Compound & Symmetry & Case & Functional & Remark & Result \\
\hline
perovskite lanthanum rhodium oxide & - & Rh vacancy (V_Rh) & r²SCAN with HSE06 band edges & further charges may be stable & charge-state transition level (3-/2-) referenced to the VBM 0.46 eV; charge-state transition level (3-/2-) under the CBM 1.67 eV \\
MgO & Fm-3m & B on Mg's site next to Ti on Mg's site & PBE0 & B_Mg–Ti_Mg(-2) has rearranged away from the named sites; the host may rearrange around B_Mg–Ti_Mg(-2); some electrons of B_Mg–Ti_Mg(-2) may be the host's own; B_Mg–Ti_Mg can rearrange into a lower defect & charge-state transition level (2-/1-) referenced to the VBM 6.23 eV \\
Y6BSe3S2 & C2/m & (10-1) surface, ending in Y over Y4BSe3S2 & r2SCAN & - & E_surf 0.75 J/m^2 \\
magnesium aluminum sulfide (Mg₂Al₂S₅) & No. 164 & antisite Al on the S sublattice (Al_S), 2d site at (1/3, 2/3, 0.39), at the chemical potential limit minimizing the defect formation energy & r²SCAN+rVV10 with HSE06 band edges & further charges may be stable & formation energy (charge +1, Fermi level at VBM) 1.19 eV; formation energy (charge -1, Fermi level at VBM) 4.82 eV; formation energy (charge -2, Fermi level at VBM) 7.38 eV; formation energy (charge -3, Fermi level at VBM) 9.71 eV \\
LiEu₄(CN₂)₃I₃ & No. 194 & (112̄1) face, N termination above I, Eu, N, LiC₂ (out of LiC₃), N, Eu, I, N and Eu₂I, from the bulk band edges & HSE06 & - & valence band maximum below the vacuum level 3.56 eV \\
wurtzite beryllium telluride & - & Li on the Be site (Li_Be) & DD-RSH-CAM & - & charge-state transition level (1-/0) referenced to the VBM 0.12 eV; charge-state transition level (1-/0) under the CBM 3.03 eV \\
CaIn2 & P63/mmc & (10-10) surface, ending in Ca over In & r2SCAN & - & workfunction 2.39 eV \\
manganese vanadium selenide (MnVSe₄) & No. 10 & - & r²SCAN+rVV10 & - & exfoliation energy per unit area 22.4 meV/Å^2; E_exf 80 meV/atom; E_exf (lower-energy stacking) 22.9 meV/Å^2; monolayer DOS at E_F 0.23 per eV per atom; monolayer WF 5.57 eV \\
CaIn2P2 & P63/mmc & - & r2SCAN & - & formation energy from the elements -0.78 eV/atom \\
Mg₂Zn₃SeS₄ & No. 119 & S vacancy (V_S), Wyckoff position 4f (0, 0.5, 0.05), growth conditions most favorable for the defect & r²SCAN with HSE06 band edges & further charges may be stable & midgap formation energy 1.81 eV \\
strontium titanium oxide & No. 140 & interstitial Ru (Ruᵢ) diffusion, tetragonal, 1+ charge state, unpaired electrons: 1 & r2SCAN & The search reached its limit of time before it had tried every likely hop, so a lower path is likelier than usual; The lowest form's or the saddle's largest moves, in the smaller cell and then in HSE06, add up to over 0.8 Å, so HSE06's value is less sure & 3D migration barrier 1.85 eV \\
SbO(SO4) & P-1 & (010) surface, ending in O over S and O & r2SCAN & - & outward relaxation of surface O atoms relative to the slab center -0.26 Å \\
bismuth diselenide & No. 12 & H at an interstitial site (Hᵢ), at the defect's most favorable μ limit & r²SCAN+rVV10 with HSE06 band edges & - & midgap formation energy 1.15 eV \\
Ni₃GeS₄ & No. 5 & (111) face, S termination above 3 S & r2SCAN & - & workfunction 5.86 eV \\
silver manganese chloride (Ag₂MnCl₆) & No. 148 & - & r²SCAN+U+rVV10 & - & cell volume per atom 21.7 Å³/atom \\
Cu2MgSiS4 & I-42m & Al on Si's site & r²SCAN with HSE06 band edges & - & charge-state transition level (1-/0) referenced to the VBM 0.20 eV; charge-state transition level (1-/0) under the CBM 2.78 eV \\
SrCuTeF & No. 129 & (101) face, Sr termination above CuF, from the bulk band edges & r2SCAN & - & valence band maximum below the vacuum level 2.66 eV \\
cobalt aluminum silicide (Co₆Al₅Si) & No. 65 & (001) face, half a layer of Al termination above 3 Co & r2SCAN & - & workfunction 4.10 eV \\
orthorhombic MnCoSi & - & (100) face, Mn termination above Co & r2SCAN & - & outward relaxation of surface Mn atoms relative to the slab center -0.22 Å \\
Cd₃Te₂Se & No. 9 & - & r²SCAN+rVV10 with HSE06 band edges & - & p-type Fermi-level pinning energy relative to the valence band maximum -0.18 eV; n-type pinning energy below the conduction band minimum -0.52 eV \\
zinc beryllium telluride (Zn₃BeTe₄) & No. 215 & Zn interstitial (Znᵢ) & r²SCAN+rVV10 with HSE06 band edges & further charges may be stable & zero-phonon line energy E_ZPL for capture of an electron by the defect with charge +1 1.44 eV; lattice relaxation energy for electron capture by the +1 charge state 0.22 eV; mean phonon energy ħω for electron capture at q = +1 19 meV; lower limit of the Huang-Rhys parameter for electron capture at q = +1 11.5; classical nonradiative multiphonon (NMP) barrier for electron capture in charge state +1 1.66 eV; vertical emission energy for radiative electron capture by the +1 state 1.22 eV \\
Cu2NiF5 & Cmcm & (100) surface, ending in Cu2NiF5 over Cu2NiF5 & r2SCAN & - & magnetization integrated within the sphere around each topmost Cu atom 0.37 Bohr magnetons; magnetization integrated within the sphere around each topmost Ni atom 1.66 Bohr magnetons \\
diamond-cubic Ge & Fd-3m & N on Ge's site next to Sn on Ge's site & HSE06 & shallow levels aren't counted & maximum stable charge 1 e; lowest stable charge state -1 e \\
Cr0.25Zn0.75Pt3 & Pm-3m & random alloy & r2SCAN & - & formation energy from the elements -0.37 eV/atom \\
ordered Hf₀.₅Ti₀.₅O₂ & No. 88 & O vacancy (V_O), at the defect's most favorable μ limit & r²SCAN with HSE06 band edges & further charges may be stable & formation energy (charge +2, Fermi level at VBM) -5.68 eV; formation energy (charge +1, Fermi level at VBM) -2.21 eV; formation energy (charge 0, Fermi level at VBM) 1.65 eV \\
SrMgSbF & P4/nmm & O on Sb's site & DD-RSH-CAM & - & charge-state transition level (0/1+) referenced to the VBM 1.96 eV; charge-state transition level (0/1+) under the CBM 0.02 eV \\
cesium lithium titanium oxide (Cs₃LiTi₇O₁₆) & No. 1 & Li vacancy (V_Li) & r²SCAN with HSE06 band edges & further charges may be stable & zero-phonon line energy E_ZPL for capture of an electron by the defect with charge 0 3.55 eV; lattice relaxation energy for electron capture by the 0 charge state 1.29 eV; mean phonon energy ħω for electron capture at q = 0 67 meV; lower limit of the Huang-Rhys parameter for electron capture at q = 0 19.1; classical nonradiative multiphonon (NMP) barrier for electron capture in charge state 0 0.99 eV; vertical emission energy for radiative electron capture by the 0 state 2.26 eV \\
intermetallic Sc₂Cu₂Zn₃ & No. 12 & (001) face, Zn termination above Sc & r2SCAN & - & outward relaxation of surface Zn atoms relative to the slab center -0.13 Å \\
titanium chromium silicide (Ti₄CrSi₃) & No. 140 & (110) face, 2 Ti termination above Si & r2SCAN & - & workfunction 3.84 eV \\
carbon & No. 227 & N–H complex (N_C–Hᵢ) & HSE06 & - & charge-state transition level (0/1+) referenced to the VBM 0.81 eV; charge-state transition level (0/1+) under the CBM 4.49 eV \\
intermetallic Ni₂MnGa & No. 139 & (101) face, half a layer of Mn termination above Ni & r2SCAN & - & E_surf 2.15 J/m^2 \\
barium molybdenum oxide (Ba₃Mo₂O₇) & No. 139 & (001) face, O termination above Ba & r²SCAN+U & - & outward relaxation of surface O atoms relative to the slab center -0.02 Å \\